DFT results

| crystal | symmetry | method | real permittivity ε′ at 633 nm | dielectric loss factor ε″ at 633 nm wavelength |
|---|---|---|---|---|
| Cu₄GaPt₅ | P4/mmm | r2SCAN meta-GGA | -6.1 | 16 |
| AlMg₅Sc₂ | Amm2 | r2SCAN meta-GGA | -9.0 | 19 |
| Ag₄Ba₃Zn₄ | Immm | r2SCAN meta-GGA | -12 | 11 |
| Ge₃Li₈Zn₂ | R3̄c | r2SCAN meta-GGA | 19 | 8.9 |
| Ag₂Sr₂Zn₃ | C2/m | r2SCAN meta-GGA | -11 | 9.5 |
| In₅Te | Cmmm | r2SCAN meta-GGA | -22 | 22 |
| In₅LaSr₄ | P4/mmm | r2SCAN meta-GGA | -9.4 | 16 |
| AsGe₂Te₄ | C2/m | r²SCAN+rVV10 | 6.6 | 37 |